compound; system; method; remark; mean bond distance of the stretching bonds [Å]
a-SiO₂ terminated by OH at an areal density of 4.1 nm⁻²; "band of the C-C stretch of CH bonded to two C and Ru (the lower in wavenumber of 2 such; one mode per cell) at the reacting site before the step O-H* + O-Ru(C5H5)* → (O)2Ru* + CpH (earlier: RuCp2 binds at O-H and loses Cp as CpH), A_cell = 1.5 nm²"; DFT (PBEsol); one small patch, and a learned potential made the glass; 1.439
O/Ru(0001) at θ = 1/4 ML, hcp hollow sites, (2×2); "band of the C-C stretch of CH bonded to two C and Ru (the 3rd highest in wavenumber of 3 such; 3 modes per cell) at the reacting site after the step RuCp2 → C10H9Ru* + H* (RuCp2 dissociates at a C-H bond of a ring), A_cell = 1.0 nm²"; DFT (PBEsol); the product may have lower forms; 1.443
β-Si3N4(0001) with 6.0 NH2 and 6.0 NH per nm²; band of the Si-N stretch of NH bonded to Hf and Si (one mode per cell) at the reacting site after the step N-H* + Hf(NMe2)4 → N-Hf(NMe2)3* + HNMe2, 1.5 nm² cell; rev-vdW-DF2; the product may have lower forms; 1.714